1. gas-phase abstraction Ir(cod)Cp + H → Ir(cyclo[CH2CH2CHCHCH2CHCHCH])Cp + H2, cod: 1,5-cyclooctadiene: r2SCAN-D4//ωB97X-D3(BJ) (remark: the same calculation in ωB97M-V missed its lab check on activation energies) H(TS) − H(separated reactants) at 298 K on the doublet (S = 1/2) surface -16.8 kJ/mol
2. (110)-oriented aluminum with 4.4 × 10¹⁴ bromine atoms/cm² added to its bare surface, recoil ejection of Br from the surface, kick along the outward normal to the Br atom, which has 1 Br-Al bond to the surface and is outermost, 0.90 nm² cell at 0 K: r2SCAN molecular dynamics (remark: not checked against measurements) estimated outward kinetic energy E_k retained by BrAl after ejection by a recoil of 3.873 eV 0.08 eV, estimated outward kinetic energy E_k retained by BrAl after ejection by a recoil of 3.936 eV 0.13 eV, estimated outward kinetic energy E_k retained by BrAl after ejection by a recoil of 4.645 eV 0.44 eV, estimated outward kinetic energy E_k retained by BrAl after ejection by a recoil of 4.909 eV 0.53 eV